Computed values

* Cd2Ag4Sm (No. 139): r²SCAN V/N 20.3 Å³/atom
* LaSnO (P4/nmm): r2SCAN+rVV10 V/N 24.1 Å³/atom